- bilayer of ZrSSe (Se-Zr-S from the bottom) on ZrSSe (S-Zr-Se from the bottom) sliding from AbC AcB to AbC BaC stacking, anion positions in capital letters, lowest atomic plane first: r2SCAN+rVV10 (remark: not checked against measurements) sliding barrier per area 1.097 meV/Å², peak interlayer shear stress 256 MPa, 2D elastic constant C11 of one layer 77.6 N/m, 2D elastic constant C12 of one layer 15.5 N/m
- Te/Te-interfaced GaSe-type In2SeTe bilayer, atomic planes Se-In-In-Te-Te-In-In-Se from the bottom, sliding AbbA BccB to AbbA CaaC, anion positions in capital letters, lowest atomic plane first: r2SCAN+rVV10 (remark: not checked against measurements) sliding barrier per area 1.268 meV/Å², peak interlayer shear stress 266 MPa, 2D elastic constant C11 of one layer 54.2 N/m, 2D elastic constant C12 of one layer 15.0 N/m
- bilayer of MoSSe (S-Mo-Se from the bottom) over MoSSe (Se-Mo-S from the bottom) along the sliding path from AbA BcB to AbA CaC, in-plane lattice strained +4% along both axes, site letters run upward, cations lowercase and anions uppercase: r2SCAN+rVV10 (remark: not checked against measurements) sliding barrier per area 1.851 meV/Å², peak interlayer shear stress 482 MPa, 2D elastic constant C11 of one layer 99.2 N/m, 2D elastic constant C12 of one layer 24.8 N/m
- bilayer of MoSiGeN4 (N-Ge-N-Mo-N-Si-N from the bottom) on MoSiGeN4 (N-Si-N-Mo-N-Ge-N from the bottom) sliding from AbBcBbA BcCaCcB to AbBcBbA CaAbAaC stacking, anion positions in capital letters, lowest atomic plane first: r2SCAN+rVV10 (remark: not checked against measurements) sliding barrier per area 2.037 meV/Å², peak interlayer shear stress 611 MPa, 2D elastic constant C11 of one layer 524.8 N/m, 2D elastic constant C12 of one layer 157.8 N/m